Simulation summary

KBaUCl6 (P-31c) by r2SCAN+U => magnetic moment 0.33 μB per atom
NbO2 (P2/c, No. 13) by r2SCAN meta-GGA => reflectance trough wavelength 520 nm, reflectivity at the bottom of the spectral dip 19 %
InRbCs2O3 (C2/m, No. 12) by r2SCAN+rVV10 => Cs 5p orbital occupancy per atom 5.9, barycentre of the filled part of the Cs 5p band referenced to the valence band edge E_v -7.65 eV, Rb 4p orbital occupancy per atom 5.9, barycentre of the filled part of the Rb 4p band referenced to the valence band edge E_v -10.36 eV, In 5s orbital occupancy per atom 0.7, barycentre of the filled part of the In 5s band referenced to the valence band edge E_v -4.31 eV
SrSiN2 (Pna21, No. 33) by r2SCAN shifted to the HSE06 gap => a-axis refractive index at 589 nm 2.17, refractive index along the b axis at 589 nm 2.15, refractive index along the c axis at 589 nm 2.14
Sn4Au4Zr3 (I-42m, No. 121) by r2SCAN meta-GGA => linear pressure coefficient of E_g 8.7 meV/GPa, theoretical V(dE_g/dV) -0.89 eV, theoretical direct-gap volume deformation potential a_V -1.14 eV, incompressibility K 102 GPa
MgNaRbP2O7 (Cmc21, No. 36) by r2SCAN meta-GGA => mean Rb Bader volume 27.9 Å3, mean Na Bader volume 9.4 Å3, mean Mg Bader volume 5.0 Å3, mean P Bader volume 2.9 Å3, mean O Bader volume 18.2 Å3
Ga2Pd4NiMg (P4/mmm, No. 123) by r2SCAN meta-GGA => Fermi-level density of states 0.19 per eV per atom
Au2Ag2Ge (C2/m, No. 12) by r2SCAN meta-GGA => formation enthalpy 0.07 eV/atom
CrZrB2 (Amm2, No. 38) by r2SCAN meta-GGA => ⟨q_Bader⟩(Zr) 1.51 e, ⟨q_Bader⟩(Cr) 0.49 e, ⟨q_Bader⟩(B) -1.00 e
Hf6MnPt2 (Amm2) by r2SCAN meta-GGA => Hf 5d orbital occupancy per atom 3.0, band center ε_5d − E_F of occupied Hf states -2.06 eV, Mn 3d orbital occupancy per atom 6.0, band center ε_3d − E_F of occupied Mn states -1.69 eV, Pt 5d orbital occupancy per atom 8.8, band center ε_5d − E_F of occupied Pt states -4.07 eV
Ni3CoY3 (C2/m, No. 12) by r2SCAN meta-GGA => volume 19.0 Å3/atom
PdSr3 (Pnma, No. 62) by r2SCAN meta-GGA => PDOS(E_F) of strontium 4d orbitals per eV per atom of Sr 0.54, PDOS(E_F) of palladium 4d orbitals per eV per atom of Pd 0.064
SrCu4Ga4 (I4/m) by r2SCAN meta-GGA => plasma frequency 3.24 eV, r.m.s. Fermi speed 6.49 ×10⁵ m/s, λ × ρ_0 33.3 ×10⁻¹⁶ Ω m², ω_p,min 2.65 eV, largest principal value of ω_p 4.17 eV, resistivity scaling figure of merit ρλ for the best axis 21.3 ×10⁻¹⁶ Ω m²
IrSr6Sb2 (P-62m, No. 189) by r2SCAN+rVV10 => formation enthalpy -0.74 eV/atom
La5Si2Bi2 (Cmce, No. 64) by r2SCAN+rVV10 => PDOS(E_F) of lanthanum 5d orbitals per eV per atom of La 0.99, PDOS(E_F) of lanthanum 4f orbitals per eV per atom of La 0.073, PDOS(E_F) of silicon 3p orbitals per eV per atom of Si 0.15, PDOS(E_F) of bismuth 6s orbitals per eV per atom of Bi 0.009, PDOS(E_F) of bismuth 6p orbitals per eV per atom of Bi 0.11
Pt3FeSc2Si4 (P-4m2, No. 115) by r2SCAN meta-GGA => mean Sc Bader volume 11.2 Å3, mean Fe Bader volume 12.5 Å3, mean Pt Bader volume 25.0 Å3, mean Si Bader volume 12.0 Å3